Task: estimate the r2SCAN result for ThNBr (space group P4/nmm).
Answer: a-axis length 4.072 Å, c 8.143 Å, density 8.019 g/cc, mean NN distance 2.677 Å, shortest N–neighbor distance in the first coordination shell 2.342 Å and largest N–ligand distance in the first coordination shell 2.342 Å
Experimentally, it has a = 4.11, c = 7.468 Å (PbFCl type).

Task: estimate the PET-OMat-S (machine-learned potential) result for Ni5PdCu2 (space group I4/mmm).
Answer: elastic stiffness c44 108.4 GPa, Poisson's ratio νH in the Hill approximation 0.322, longitudinal acoustic velocity (polycrystalline average) 5.446 km/s, polycrystalline transverse sound velocity 2.793 km/s and Debye temperature from elastic wave velocities 411.2 K

Task: estimate the SevenNet-0 (machine-learned potential) result for Ge3Si2C (space group P3m1) (+0.5% biaxial strain parallel to (10-10)).
Answer: strain energy Es 0.354 meV per atom and direction-averaged in-plane stress σip (positive for tension) 0.646 GPa

Q: What does r2SCAN+rVV10 give for cobalt ruthenium tungsten silicide (Co4RuWSi4) (space group Cmmm)?
A: The V/N is 12.1 A^3/atom.

Task: estimate the r2SCAN result for Zn3PI3 (space group Pm) (remark: without LO-TO splitting).
Answer: highest Γ-point phonon frequency 380 cm⁻¹

Task: estimate the rVV10 result for VSbO5 (space group P4/nmm) (remark: doubtful: it relaxed to a cell whose proportions differ from the given one's by over 8%).
Answer: V/N 13.6 A^3/atom

Task: estimate the WC result for LaZn3Al intermetallic (space group I4mm).
Answer: V/N 19.3 A^3/atom

Task: estimate the vdW-DF-cx result for LiCaZnF6 (space group P312) (remark: doubtful: a missing or small moment may come from starting with too little spin, or none).
Answer: DOS near EF (about ±0.2 eV) 1.075 states/eV per atom